At the DFT (r2SCAN) level, ScSi/Si(110), with interfacial Y shows an interface energy of 0.25 J/m².
According to r2SCAN+rVV10, tetragonal ZrO2(001) on a tetragonal TiAl(110) substrate (remark: this method missed its lab check) has a film's static dielectric constant along the surface normal of 17.9.
According to r2SCAN+rVV10, Zn(0001) on a MgF2(110) substrate (remark: this method failed a lab check: a work of adhesion's change between two substrates) has a work of separation of 0.38 J/m², an adhesion work (no more than twice the surface energy of the metal) of 0.38 J/m² and a contact angle of 110 degrees.
At the r2SCAN with HSE06 band edges level, TiSi2/AlN(000-1) (remark: this method failed its lab check) shows a Schottky barrier to the conduction band of 2.08 eV and a Schottky barrier to the valence band of 3.53 eV.
According to r2SCAN+rVV10 with HSE06 band edges, hexagonal TaSi2(0001) on an orthorhombic LaOS(111) substrate (remark: this method failed a lab check: a barrier's change between two metals on one substrate) has a Schottky barrier to the conduction band of 1.68 eV and a Schottky barrier to the valence band of 0.84 eV.
At the r2SCAN with HSE06 band edges level, HfN/β-Ga2O3(010) (remark: this method failed its lab check) shows a Schottky barrier to the conduction band of 0.12 eV and a Schottky barrier to the valence band of 4.07 eV.
According to r2SCAN+rVV10, AlB2-type YSi2(10-10) on a chalcopyrite AgInTe2(001) substrate has a shortest nearest-neighbor distance across the interface of 2.46 angstrom and an interfacial dipole of -0.72 eV.
At the DFT (r2SCAN) level, amorphous HfO2 with a crystalline W3MoN4 metal gate, with 2 O/nm² at the interface (remark: a learned potential made the glass; this method failed its lab check) shows a metal gate effective work function of 4.355 eV.
At the r2SCAN with HSE06 band edges level, Gd5Si3/InP(001) (remark: this method failed its lab check; 4f levels left out) shows a Schottky barrier to the conduction band of 0.19 eV and a Schottky barrier to the valence band of 1.15 eV.
According to r2SCAN with HSE06 band edges, amorphous ZrO2 with a largely disordered Lu3W metal gate (remark: a learned potential made the glass; doubtful) has a Schottky barrier to the valence band of 4.341 eV.
At the r2SCAN+rVV10 with HSE06 band edges level, hexagonal Tc(10-10) on a monoclinic Y2SiO5(20-1) substrate (remark: this method failed a lab check: a barrier's change between two metals on one substrate) shows a Schottky barrier to the conduction band of 2.09 eV and a Schottky barrier to the valence band of 4.47 eV.
According to r2SCAN+rVV10 with dielectric-dependent hybrid r2SCAN band edges, cubic ZnS(110) deposited on cubic AlP(110) has a valence-band offset (film minus the substrate) of -0.82 eV.